Computed values

formula; case; method; remark; transition-state energy relative to the gas-phase reactant [eV]
reaction Ni(EtCp)2* → Ni(cyclo[C(CHCH3)CHCHCHCH])(EtCp)* + H* on Ni/Si-terminated NiSi(111) precovered with 3.9 I per nm²; surface cell area 1.54 nm²; RPBE//rev-vdW-DF2; "the layer rearranges into a higher form than its reference, and a lower one may exist; any barrier to entering the layer is left out"; 1.25